Calculated properties

* hcp Ru (21-31) twin grain boundary with O solute atoms, 1.07 solute atoms per nm²: RPBE (remark: the same calculation in r2SCAN missed its lab check) E_seg at the most stable site (reference: most stable site in bulk Ru, negative = bound) -1.95 eV